Compound, Space group, System, Theory, Remark, Calculated ε(lowest unoccupied) − ε(highest occupied) [eV]
HfPtSi, Pnma, "neutral missing hafnium atom, 24-atom host supercell", DFT-PBE, -, 0.000
InAs (indium arsenide), -, "neutral missing indium atom, 32-atom host supercell", DFT-PBEsol, "doubtful: the moment doesn't fit the electron count, so bands are partly filled on this k-mesh", 0.000